Computed values

With PBEsol, we obtain for Al_Rh at the 1/2⟨110⟩ edge dislocation in Rh in Fm-3m, #225 (dislocation with b = 1/2⟨110⟩ lying along ⟨112⟩ in the (111) slip plane, defect–image distance 9.3 Å along the line) a dNN(Al) at the dislocation core of 2.49 Å, a Löwdin charge on Al at the dislocation core of -0.45 e, a separation between the most favourable binding site and the centre of the dislocation core of 2.9 Å and an excess Voronoi volume of the lowest-energy site, evaluated in the undecorated dislocation core of -2.1 %.

Calculations on Al_Ir at the 1/2⟨110⟩ edge dislocation in Ir in Fm-3m, #225 (dislocation with b = 1/2⟨110⟩ lying along ⟨112⟩ in the (111) slip plane, defect–image distance 9.4 Å along the line) with PBEsol yield an Al nearest-neighbour distance in bulk of 2.7 Å and a Löwdin charge of Al in the bulk of -0.54 e.